First-principles data

Crystal & Space group & Case & Method & Result \\
\hline
scandium dodecaboride (ScB12) & Fm-3m & (001)-oriented surface, slab thickness = 7.4 Å & DFT-PBEsol & electronic DOS in a window of about ±0.2 eV centered on the Fermi energy 0.238 states/eV per atom \\
orthorhombic PtSi & Pnma & (001) surface, 6.0 Å film & DFT-PBE & electronic DOS in a window of about ±0.2 eV centered on the Fermi energy 0.533 states/eV per atom \\
AuCuAl4(100) surface & I422 & slab thickness = 9.2 Å & DFT-PBEsol & electronic DOS in a window of about ±0.2 eV centered on the Fermi energy 0.355 states/eV per atom \\
iron monoboride (FeB) & Pnma & (001)-oriented surface, slab thickness = 4.0 Å & DFT-PBE & electronic DOS in a window of about ±0.2 eV centered on the Fermi energy 0.388 states/eV per atom; spin polarization near the Fermi level -34.95 %; highest spin magnetic moment among all atomic sites 2.323 Bohr magnetons \\